Simulation summary

r2SCAN with HSE06 band edges run on orthorhombic Zr₃O₃N₂ in #63, Cl atom occupying an O lattice site (ClO), 8f site at (0, 0.04, 0.12), most favorable growth conditions for the defect finished: charge-state +1 formation energy (EF at the VB maximum) = -1.11 eV, charge-state 0 formation energy (EF at the VB maximum) = 2.32 eV, charge-state -1 formation energy (EF at the VB maximum) = 6.00 eV
r2SCAN with HSE06 band edges run on bixbyite In2O3 in Ia-3, In vacancy, site 24d at 0.28 0 0.25, in the growth that favours it most (remark: further charges may be stable) finished: charge-state +3 formation energy (EF at the VB maximum) = 3.41 eV, charge-state +2 formation energy (EF at the VB maximum) = 3.47 eV, charge-state +1 formation energy (EF at the VB maximum) = 4.46 eV, charge-state 0 formation energy (EF at the VB maximum) = 5.68 eV, charge-state -1 formation energy (EF at the VB maximum) = 7.63 eV, charge-state -2 formation energy (EF at the VB maximum) = 9.68 eV
r2SCAN with HSE06 band edges run on hexagonal BaGa(BO₃)F₂ in #176, O vacancy (VO), defect formation energy minimized over growth conditions (remark: further charges may be stable) finished: charge-state +2 formation energy (EF at the VB maximum) = -4.68 eV, charge-state +1 formation energy (EF at the VB maximum) = -0.85 eV, charge-state 0 formation energy (EF at the VB maximum) = 1.82 eV
r2SCAN with HSE06 band edges run on yavapaiite-type BaSn(PO₄)₂, O self-interstitial (Oᵢ), defect formation energy minimized over growth conditions finished: charge-state +2 formation energy (EF at the VB maximum) = 1.69 eV, charge-state +1 formation energy (EF at the VB maximum) = 1.51 eV, charge-state 0 formation energy (EF at the VB maximum) = 3.67 eV, charge-state -1 formation energy (EF at the VB maximum) = 6.82 eV, charge-state -2 formation energy (EF at the VB maximum) = 10.15 eV